r2SCAN+rVV10 run on tetragonal BaRuP (space group P4/nmm, tetragonal) finished: ρ_calc = 5.54 g/cm^3, decomposition energy ΔEd (compound minus competing phases) = -1 meV atom⁻¹, cohesion energy = 5.13 eV/atom, N(EF) = 0.59 per eV per atom
r2SCAN run on monoclinic Sr2LuTaO6 (space group C2/m, monoclinic) finished: formation enthalpy = -3.48 eV/atom